Calculated properties

r²SCAN+SOC gives a tetragonal Pd4CuAl3(110) slab (P4/mmm) (8.6-Å-thick slab) (remark: doubtful) a mean density of states in a window of roughly ±0.2 eV centred on E_F of 0.340 states/eV per atom. HSE06 predicts that a neutral N vacancy (next to 6 Ta) in trigonal Ta2WCN2 (P3m1) (supercell size: 24 atoms) has a mean density of states in a window of roughly ±0.4 eV centred on E_F of 0.199 states/eV per atom. HISS gives the (010) surface of CdGaNO (Pca21) (13.8 Å film) a conduction band minimum below the vacuum level of 3.25 eV. LDA gives a tetragonal Ir2Zn2B(100) slab (P4/mbm) (11.3-Å-thick slab) (remark: doubtful) a mean density of states in a window of roughly ±0.2 eV centred on E_F of 0.405 states/eV per atom. PBEsol gives a monoclinic Cd5SSe2Te2(010) slab (Cm) (8.8-Å-thick slab) a conduction band minimum below the vacuum level of 4.14 eV. PET-OMat-S (machine-learned potential) predicts that monoclinic Nb2VCr (C2) (remark: doubtful) has a Debye temperature from elastic constants of 214.7 K. PBEsol predicts that tetragonal Co4Pt (I4/m) has an elastic stiffness coefficient c13 of 203.8 GPa, an elastic stiffness coefficient c33 of 322.9 GPa, an elastic stiffness coefficient c44 of 153.3 GPa, a largest local magnetic moment (spin contribution) of 1.713 μB, a ν_H of 0.312 and a longitudinal sound velocity v_l (polycrystalline) of 5.549 km/s. PBEsol predicts that a trigonal Pd7Cu4Ga(10-10) slab (P-3m1) (11.0-Å-thick slab) has a mean density of states in a window of roughly ±0.2 eV centred on E_F of 0.578 states/eV per atom. HSE06 predicts that a Sb atom occupying a Si lattice site in pyrochlore In2Si2O7 (1 out of 8) has a theoretical largest eigenvalue gap in the neighborhood of the Fermi level of 3.156 eV and a theoretical E_gap (HOMO-LUMO) of 0.000 eV. PET-OMat-S (machine-learned potential) predicts that orthorhombic SrBiCuS3 (Cmcm) has a frequency of the highest optical mode at Γ in the computed cell of 264.6 cm-1. MS0 gives Pd substituting for Au in B11 TiAu (P4/nmm) (1 in 16) (remark: doubtful: it includes the strain energy of another functional's geometry) a substitution energy of -0.11 eV. M05-2X predicts that a Cu atom occupying a Zn lattice site (site 3 of 6) in monoclinic BeZn6S4Te3 (Cm) (1 out of 12) has a theoretical largest eigenvalue gap in the neighborhood of the Fermi level of 2.204 eV and a theoretical E_gap (HOMO-LUMO) of 0.000 eV. HSE06 gives the (110) surface of TiMnIrGe (F-43m) (10.5 Å film) a net magnetization of 0.40 μB per atom. PBEsol predicts that As substituting for Si (5-fold site) in Ba2Au4AgSi3 (C222) (1 in 9) has a mean density of states in a window of roughly ±0.4 eV centred on E_F of 0.377 states/eV per atom. r2SCAN predicts that rhombohedral V6Mo (R-3) has a mean density of states in a window of roughly ±0.2 eV centred on E_F of 1.382 states/eV per atom. vdW-DF2 predicts that a Hf atom occupying a La lattice site (12-fold site) in monoclinic La2Sn5 (P2/m) (1 out of 8) has a mean density of states in a window of roughly ±0.4 eV centred on E_F of 0.509 states/eV per atom.